Calculated properties

* tetragonal Nb3P2 (niobium phosphide) [P4/mbm], constrained to the Nb3B2 lattice: OFR2 theoretical band gap 0.00 eV
* Mn2Pt3Ni3 [P1]: DFT (PBEsol) theoretical band gap 0.00 eV